Computed values

## (101)-oriented Sn₂TlMg₂As₅ surface in P1
r2SCAN+rVV10 results
remark: may be polar
surface energy: 0.78 J/m2

## (001)-oriented Bi₂Si₂O₇ surface in C2/m
DFT (r2SCAN) results
surface energy: 0.53 J/m2

## (132)-oriented Ti₂HfSi₆ surface in Cmcm
DFT (r2SCAN) results
surface energy: 1.66 J/m2

## LiInTe2 in Pna21, (010) surface
DFT (r2SCAN) results
surface energy: 0.30 J/m2

## CuReO₄ (copper(I) perrhenate) in Pnma, (110) slab
r2SCAN+U+rVV10 results
surface energy: 0.37 J/m2

## (0001)-oriented HfSrTeO₆ surface in P312
DFT (r2SCAN) results
remark: may be polar
surface energy: 1.96 J/m2

## (100)-oriented Bi₁₀Ge₄O₂₃ surface in P1
DFT (r2SCAN) results
surface energy: 0.57 J/m2

## (203)-oriented InBa₂Sb₂F surface in P2₁2₁2₁
r2SCAN+rVV10 results
surface energy: 0.67 J/m2

## (111)-oriented SnHf₂ surface in C2/m
DFT (r2SCAN) results
surface energy: 1.50 J/m2

## (211)-oriented CuCsTeS₃ surface in P2₁3
r2SCAN+rVV10 results
remark: may be polar
surface energy: 0.33 J/m2

## Ag2ScAlHf2Se8 in P2221, (001) surface
DFT (r2SCAN) results
surface energy: 0.40 J/m2

## (210)-oriented ReHf surface in Pm-3m
DFT (r2SCAN) results
surface energy: 2.89 J/m2

## (100)-oriented AlMoWTa surface in Pmmm
DFT (r2SCAN) results
surface energy: 2.86 J/m2

## (001)-oriented MoWO₆ surface in P2₁
DFT (r2SCAN) results
surface energy: 0.38 J/m2

## Cs₂CrO₄ (cesium chromate) in Pnma, (102) slab, nonmagnetic calculation
DFT (r2SCAN) results
surface energy: 0.23 J/m2

## (101)-oriented Ga₂SbP surface in I-42d
DFT (r2SCAN) results
surface energy: 0.88 J/m2